{"formula": "AgInSeS", "sg": "Cc, #9", "xc": "r²SCAN+rVV10, Reuss's bound at 300 K", "Reuss bulk modulus at 300 K by r2SCAN with dispersion forces [GPa]": 51.8}
{"formula": "Hf2AlN MAX phase", "xc": "r²SCAN+rVV10, Reuss's bound at 300 K", "Reuss bulk modulus at 300 K by r2SCAN with dispersion forces [GPa]": 163.6}
{"formula": "HfBi2", "sg": "Pnnm, #58", "xc": "r²SCAN+rVV10, Reuss's bound at 300 K", "Reuss bulk modulus at 300 K by r2SCAN with dispersion forces [GPa]": 75.7}